Calculated properties

* amorphous InGaZnO4, O atom (bonded to 1 In, 1 Ga and 2 Zn; 2.75 Å from the defect) at interstitial H (charge +1; as a hydroxyl; nearest metals Ga at 2.4 Å, Zn at 2.4 Å, Zn at 2.5 Å, Zn at 2.8 Å and Ga at 2.9 Å): HSE06 on r2SCAN geometries (remark: such values missed their lab check; a learned potential made the glass) ¹⁷O QCC (C_Q) 2.14 MHz
* dissociation of adsorbed BHF into adsorbed BH and F on Ir(111): rev-vdW-DF2 (remark: this method missed its lab check; only an estimate, as no saddle converged) activation energy (Ea) relative to the adsorbed reactant state 0.89 eV
* an O vacancy near the interface of amorphous Hf0.5Zr0.5O2 on amorphous SiO2, 0.3 Å into the amorphous Hf0.5Zr0.5O2 from interface 1, at a site bonded to 1 Si + 1 Zr: HISS (remark: one site in one model; a lower structure may be missing; the same calculation in HSE06 missed its lab check) U_eff = E(q+1) + E(q−1) − 2E(q) at q = +1 -1.59 eV
* amorphous ternary oxide containing indium and zinc in a mole ratio of 1 to 1, O atom (neighbours Zn at 2.00 Å (which has 4 O), Zn at 2.06 Å (5 O), In at 2.12 Å (6 O), In at 2.36 Å (6 O)), pristine, quenched model 1, 1 eV broadening, energies calibrated against the measured ZnO peak: LAK with a full core hole on r2SCAN geometries (remark: not checked against measurements; a learned potential made the glass) O K-edge absorption cross section at the 1st of 3 peaks 1.23 Mb, absolute height of the 2nd of 3 peaks in the oxygen K-edge absorption spectrum 0.81 Mb, O K-edge absorption cross section at the 3rd of 3 peaks 0.38 Mb
* I41/amd TiO2 (anatase) as a freestanding (112) slab 6 cation layers thick, 29 Å² surface cell, 1 HCl added to each of the top and bottom faces: HSE06 on r2SCAN+rVV10 geometries (remark: not checked against measurements; sensitive to the arrangement of H; the k-mesh can miss a band edge) E_vac − E_CBM(bulk) averaged over both faces 5.84 eV
* Mg2Hg (Pnma), geometry optimized at the r²SCAN level, axis convention b < a < c: HSE06 (ρ₀λ)_a, constant mean free path 12.6 ×10⁻¹⁶ Ω m², ρ₀λ product along b (constant mean free path approximation) 12.7 ×10⁻¹⁶ Ω m², resistivity–mean free path product for transport along c, constant-λ approximation 12.8 ×10⁻¹⁶ Ω m², ρ0λ from the directionally averaged conductivity in the constant-mean-free-path approximation 12.7 ×10⁻¹⁶ Ω m²
* gas-phase reaction VF4 + H2O → VF3(OH) + HF: ωB97M(2)//PBE0-D3(BJ) (remark: not checked against measurements; the barrier from the reactants' complex may be much higher) HTS − ΣH(separated reactants) at 298 K, one step 22.4 kJ mol⁻¹
* wurtzite Al0.67Sc0.33N with compensating vacancies on 2.08% of the cation sites and compensating vacancies on 2.08% of the N sites, stress-free, one quasi-random Al31Sc16N47 cell: HSE06 (remark: the same calculation in r2SCAN+rVV10 missed its lab check) electromechanical coupling coefficient k_t² 24.0 %